Calculated properties

- InAlP (In content 68.75%)/InPSb (Sb content 31.25%) interface, (001) orientation, at the in-plane lattice constant of InAs0.125P0.875: HSE06 + SOC (remark: the electron barrier from the first layer into the second and hole barrier from the first layer into the second missed their lab checks) calculated second layer's gap 0.657 eV
- AlGaN (Al content 37.5%)/InAlN (In content 18.75%) interface, (0001) orientation, at the in-plane lattice constant of GaN: HSE06 + SOC (remark: the electron barrier from the first layer into the second missed its lab check) calculated second layer's gap 3.908 eV